Simulation summary

Calculations on Sc2IrCo (space group Fm-3m) with BEEF-vdW (remark: doubtful: it includes the strain energy of another functional's geometry) yield a formation energy from the elements of -0.7 eV per atom.

With HISS, we obtain for a neutral Hf vacancy in HfTiO4 (space group Pnc2) (24-atom cell) a calculated energy gap between occupied and unoccupied states of 2.109 eV, a net spin magnetisation per cell of 4 μ_B and a maximum local spin moment of 0.788 μ_B.

With vdW-DF-cx, we obtain for neutral Mg_Nb in MgNbZn2 (space group P4/mmm) (32-atom host supercell) a D(E) averaged from about 0.4 eV below to about 0.4 eV above E_F of 0.346 states/eV per atom.

With r²SCAN, we obtain for the (010) surface of Zr2Ta3Ge4 (space group P21/c) (13.9 Å film) an average distance from each atom to its closest neighbor of 2.634 Å, an extent of the slab's atomic coordinates along the surface normal of 12.61 Å and a shortest interatomic distance d_min of 2.520 Å.